Calculations on RbAg3Te2 [C2/m] with HSE06 yield a calculated bandgap of 0.96 eV.

With r2SCAN, we obtain for CaLaCrTiO6 [Pc] an E_f(V_O) at the surface of 4.58 eV.

With r2SCAN+D4, we obtain for Al2S3 [R-3m] a crystallographic density Dx of 2.70 g/cm3 and an energy relative to competing phases of 77 meV per atom. As measured, Al2S3 (wurtzite, P63mc) has a density of 2.55 g/cm³.

Calculations on Ag2HgSnSeS3 [Cm] with r2SCAN+rVV10 yield a compression modulus of 51 GPa.

With r2SCAN, we obtain for the NiGaSi(331) surface [F-43m] (non-spin-polarized) a surface energy per unit area of 1.49 J m⁻².

With r2SCAN+rVV10, we obtain for the (010) surface of CdGaON [Pca21] a VBM depth below vacuum of 5.06 eV.

Calculations on the PuNi3-type YIr3(01-12) surface with r2SCAN yield a work function Φ of 4.37 eV.

With RPBE, we obtain for the (123) surface of La3Pd7Ge4 [Immm] an energy of hydrogen adsorption with the revised Perdew–Burke–Ernzerhof (RPBE) functional of -0.33 eV.

With r2SCAN+rVV10, we obtain for interstitial nitrogen in MgHg2Se3 [Imm2] an Eb of one added N atom of -2.88 eV, a relaxation volume of one N interstitial of 8.3 Å3 and a change in total cell magnetisation on addition of one nitrogen atom of 1 μ_B.

With r2SCAN, we obtain for the YMn7O12(110) surface [Im-3] a surface energy per unit area of 1.12 J m⁻².

Calculations on KCdAsO4 [Pnma] with HSE06 yield a calculated bandgap of 3.76 eV.

With r2SCAN, we obtain for FeNi5 [C2/m] a compression modulus of 212 GPa.

Calculations on the V6CoSi(221) surface [Pm-3] (non-spin-polarized) with r2SCAN yield a work function Φ of 3.91 eV.

With r2SCAN+rVV10, we obtain for the InI2Br(1-11) surface [P1] a surface energy per unit area of 0.19 J m⁻².

With r2SCAN, we obtain for AsTeS2 [P1] an electronic part of the relative permittivity at the r²SCAN level of 5.36.

With r2SCAN+rVV10, we obtain for Be2C [Fm-3m] a magnetic moment per atom of 0.00 μB/atom.

Calculations on the Fe3Si2(0001) surface [R-3m] with r2SCAN yield a work function Φ of 5.20 eV.

With r2SCAN, we obtain for the (10-10) surface of Hf3Nb2As3 [P63/mcm] a surface energy per unit area of 1.32 J m⁻².

With r2SCAN, we obtain for the BaSrNdSbO6(210) surface [F-43m] (remark: may be polar) a surface energy per unit area of 1.24 J m⁻².

With r2SCAN+rVV10, we obtain for BaZr(AsO4)2 [C2/m] a volume of 15.6 Å3/atom.

Calculations on chalcopyrite BeSiAs2 [I-42d] with HSE06 yield a HSE06 hole complexity factor of 1.8, a minimum effective mass of holes over all directions at the HSE06 level of 0.38 mₑ, a maximum effective mass of holes over all directions with the HSE06 hybrid functional of 0.39 mₑ, a minimum vertical separation between the two highest valence bands near the VBM (HSE06) of 0.01 eV, an assured HSE06 complexity factor for holes of 1.8 and an assured DOS mass md* for holes from HSE06 of 0.56 mₑ.

With r2SCAN+rVV10, we obtain for the (110) surface of PbSnTe2 [P4/mmm] a VBM depth below vacuum of 4.16 eV.

With r2SCAN, averaged at 300 K, over all directions, we obtain for CdZn2O3 [Cmc21] a direction-averaged hole mass of 1.77 mₑ.

With a fit to the RPA's screening (on r2SCAN's bands), we obtain for BaGe4O9 [P321] an inverse screening length of 1.37 Å⁻¹.